Formula, Space group, Method, Remark, Result
Ba₂MnCrO₆, C2/m, r2SCAN+U, -, K0 89 GPa
Sr₂CaBi₂, Ibam, r2SCAN + spin-orbit coupling, -, valence-band spin splitting 0.00 meV; valence-band spin-splitting constant 0.00 eV Å; spin splitting ΔCB 0.00 meV; conduction-band spin-splitting coefficient α 0.00 eV Å
Ni₂MnV₃(PO₄)₆, P1, r2SCAN+U, -, theoretical VBM–CBM gap 0.4 eV
Pd₆GeBi, P4/mmm, DFT (r2SCAN), -, bare Drude plasma energy 3.53 eV; lowest unscreened intraband plasma energy over electric-field directions 3.28 eV; energy of the lowest plasmon mode 14.11 eV; negative of the ratio of the real to the imaginary part of the permittivity at 633 nm 0.19; opaque-surface solar absorptance α_sol 37 %; visible light transmittance of a 10 nm film 13 %
LaY₂GaC, P4/mmm, DFT (r2SCAN), -, density of electronic states at εF 0.27 per eV per atom
RbFeNbS₃, P2₁/m, DFT (r2SCAN), -, occupied S 3p band centre relative to the VBM -3.85 eV
Ca₂MgAu₄Zn₃, P4̄m2, DFT (r2SCAN), -, colour parameter L* 90; redness (a*) -1; b* value 3; metric chroma C*ab 3
Ca4Ce3PuN8, R-3m, DFT (r2SCAN), -, total magnetic moment per atom 0.2 μ_B/atom
BaMg₄Ag₄, I4/m, DFT (r2SCAN), "metallic, and in good metals electrons carry most of the heat", ratio of bulk modulus to shear modulus 3.09; compressional wave velocity 3.55 km s⁻¹; transverse wave speed cT 1.69 km s⁻¹; vm 1.90 km s⁻¹; θD 193 K; theoretical minimum κL 0.45 W/m·K
Cu₃CrS₄, I4̄2m, DFT (r2SCAN), -, S quadrupolar coupling magnitude 1.14 MHz; highest S NQR frequency 0.575 MHz
TlCuUTe4, P21/m, r2SCAN+rVV10, -, density of electronic states at εF 0.20 per eV per atom
BiMg₂O₂(AsO₄), Cmcm, r2SCAN shifted to the HSE06 gap + spin-orbit coupling, -, refractive index in the long-wavelength limit 1.88; electronic dielectric constant 3.55; n(589 nm) 1.92; birefringence Δn at long wavelengths 0.089; Δn at 589 nm 0.104; reciprocal dispersive power 30
C₁₈H₁₈Br₂O₁₀, P1̄, r2SCAN+rVV10, -, electron effective mass 9.70 m_e
SrBe(OH)₄, I4₁/acd, r2SCAN shifted to the HSE06 gap, -, refractive index at 589 nm (E ⊥ c) 1.57; c-axis refractive index at 589 nm 1.55
CrMnNi2, I4/mmm, DFT (r2SCAN), -, EFG Vzz (Cr) 0.06 ×10²¹ V/m²; quadrupole asymmetry parameter for chromium 0.00; Cr quadrupolar coupling magnitude 0.206 MHz; highest Cr NQR frequency 0.103 MHz; EFG Vzz (Mn) -1.05 ×10²¹ V/m²; quadrupole asymmetry parameter for manganese 0.00
Ho2ZrS5, Pnma, DFT (r2SCAN), -, volume 20 Å³ per atom
AgZnGa₂, C2/c, DFT (r2SCAN), -, stiffness coefficient c44 21.0 GPa; stiffness coefficient c55 38.8 GPa; stiffness coefficient c66 12.1 GPa; stiffness coefficient c15 16.0 GPa; stiffness coefficient c25 -3.6 GPa; stiffness coefficient c35 22.9 GPa
Ni₂GeTe, Pmmn, DFT (r2SCAN), -, Ni 3d electron count per atom (filled states) 8.9; occupied Ni 3d band center relative to the Fermi level -2.28 eV; Ge 4s electron count per atom (filled states) 1.6; occupied Ge 4s band center relative to the Fermi level -9.03 eV; Ge 4p electron count per atom (filled states) 2.9; occupied Ge 4p band center relative to the Fermi level -3.78 eV
C₁₁H₁₁NO₃S₂, P1̄, hybrid DFT (HSE06), -, theoretical smallest valence-to-conduction band separation at the same k-point 2.57 eV; bandgap calculated with spin–orbit coupling (SOC) 2.57 eV
Cs2ScGaSe4, Fddd, r2SCAN+rVV10, -, theoretical smallest valence-to-conduction band separation at the same k-point 2.67 eV
La₃Pd₂Si₃, Cmcm, DFT (r2SCAN), -, R at λ = 450 nm 42 %; R at λ = 550 nm 43 %; R at λ = 633 nm 45 %; R at λ = 650 nm 45 %
Rh2WGa, P4/mmm, DFT (r2SCAN), -, Ga quadrupolar coupling magnitude 9.11 MHz; highest Ga NQR frequency 4.55 MHz
RbSn2(PO4)3, R-3, r2SCAN shifted to the HSE06 gap, -, refractive index at 589 nm (E ⊥ c) 1.65; c-axis refractive index at 589 nm 1.66
Hf₄Cr₂In₅, P2/m, DFT (r2SCAN), -, total magnetic moment per atom 0.5 μ_B/atom
CaCoCuGe2, I-4m2, DFT (r2SCAN), -, avg. Bader vol. (Ca) 13.3 Å^3; avg. Bader vol. (Co) 14.8 Å^3; avg. Bader vol. (Cu) 14.7 Å^3; avg. Bader vol. (Ge) 20.8 Å^3
simonite TlHgAs₃S₆, -, DFT (r2SCAN), -, electron effective mass for density of states calculations 1.2 m_e; Nc at 300 K 3.1e+19 cm^-3; gap to the next-higher conduction band 0.00 eV; effective mass of holes 2.3 m_e; mdh* 1.8 m_e; NV (300 K) 6.2e+19 cm^-3
CsMoF₆, Immm, r2SCAN+U, -, avg. Bader vol. (Cs) 37.3 Å^3; avg. Bader vol. (Mo) 8.9 Å^3; avg. Bader vol. (F) 16.9 Å^3
FeNi₃Pd, P1̄, DFT (r2SCAN), -, Fe 3d partial density of states at the Fermi level per eV per Fe atom 0.35; Ni 3d partial density of states at the Fermi level per eV per Ni atom 0.70; Pd 4d partial density of states at the Fermi level per eV per Pd atom 0.39
TlCu2InS4, I-4, DFT (r2SCAN), -, ΔHf -0.5 eV/atom
NaHgBF4, C2/m, DFT (r2SCAN), -, first-neighbor distance r(B–F) 1.39 Å; first-neighbor distance r(Na–F) 2.23 Å; first-neighbor distance r(Hg–Hg) 3.15 Å
Hf8C3N3S2, P-3m1, DFT (r2SCAN), -, 400–700 nm absorption cross section per volume of a sphere in water in the small-particle limit 24 μm²/μm³; 700–1350 nm absorption cross section per volume of a sphere in water in the small-particle limit 4.0 μm²/μm³
Sc₂MgNi, P4/mmm, DFT (r2SCAN), -, ΔHf -0.3 eV/atom